First-principles data

1. NbNiP2 [Pnma]: r²SCAN D(E_F) 0.31 per eV per atom
2. NiCu3Au2 [No. 65]: r²SCAN D(E_F) 0.32 per eV per atom
3. CaEuCu2Sb2 [P-3m1], 151Eu Mössbauer spectrum: r²SCAN isomer shift (IS) at the Eu site relative to EuF3 -11.0 mm/s, Eu Mössbauer quadrupole coupling constant e²qQ -1.14 mm/s, Eu-site V_zz -0.91 ×10²¹ V/m², EFG asymmetry (Eu) 0.00
4. Ba12Pd5Ag [No. 12]: r2SCAN+rVV10 volume 45.9 A^3/atom